crystal, symmetry, system, method, surface formation energy [J/m2]
ditungsten boride (W2B), "I4/mcm, #140", "(101) face, 7.2 Å slab", DFT (r2SCAN), 3.50